Computed values

formula, space group, case, functional, remark, result
YPd5Al4, P4/mmm, -, rev-vdW-DF2, doubtful, density of states within about 0.2 eV of the Fermi level 0.393 states/eV per atom
CoAg, R-3m, -0.8% biaxial strain in the (0001) plane, SevenNet-0 (machine-learned potential), -, "energy relative to the unstrained cell 2.001 meV/atom; mean in-plane stress, positive in tension -2.831 GPa"